DFT results

HSE06 run on AuGeP2 (I-42d), (110) surface, 9.8 Å film finished: electronic DOS in a window of about ±0.2 eV centered on the Fermi energy = 0.224 states/eV per atom
r2SCAN run on ZrTiPd (P4/nmm) finished: electronic DOS in a window of about ±0.2 eV centered on the Fermi energy = 0.781 states/eV per atom
rev-vdW-DF2 run on tetragonal Au1 P1 Sr1 (I41md), (100)-oriented surface, 6.4 Å thick film (remark: doubtful) finished: electronic DOS in a window of about ±0.2 eV centered on the Fermi energy = 0.387 states/eV per atom
HSE06 run on orthorhombic Ga1 Hf5 (Cmmm) finished: electronic DOS in a window of about ±0.2 eV centered on the Fermi energy = 0.774 states/eV per atom
BLYP run on orthorhombic Ir2 Ta1 (Cmmm) finished: electronic DOS in a window of about ±0.2 eV centered on the Fermi energy = 0.501 states/eV per atom
HSE06 run on monoclinic As1 Sc4 Te4 (C2/m), (010)-oriented surface, 8.0 Å thick film finished: electronic DOS in a window of about ±0.2 eV centered on the Fermi energy = 0.379 states/eV per atom
r2SCAN run on rhombohedral Hf1 Nb2 Ta2 (R-3m), (11-20)-oriented surface, 11.7 Å thick film finished: electronic DOS in a window of about ±0.2 eV centered on the Fermi energy = 1.395 states/eV per atom
r2SCAN run on TaCo2B4 (Immm), (100) surface, 7.6 Å film finished: electronic DOS in a window of about ±0.2 eV centered on the Fermi energy = 0.449 states/eV per atom
PBEsol run on tetragonal Ba1 In3 Mg1 (I-4m2), (100)-oriented surface, 7.2 Å thick film finished: electronic DOS in a window of about ±0.2 eV centered on the Fermi energy = 0.826 states/eV per atom
r2SCAN+D4 run on monoclinic Al3 Cu7 (C2/m), (100)-oriented surface, 12.8 Å thick film finished: electronic DOS in a window of about ±0.2 eV centered on the Fermi energy = 0.341 states/eV per atom
rev-vdW-DF2 run on Ru2 Si1 W1, (110) thin film, ≈8-Å-thick layer, indices in the ordered crystal's lattice basis finished: electronic DOS in a window of about ±0.2 eV centered on the Fermi energy = 0.756 states/eV per atom
r2SCAN+SOC run on monoclinic Ag2 Ga9 Mg3 (C2/m), (010)-oriented surface, 9.6 Å thick film (remark: doubtful) finished: electronic DOS in a window of about ±0.2 eV centered on the Fermi energy = 0.375 states/eV per atom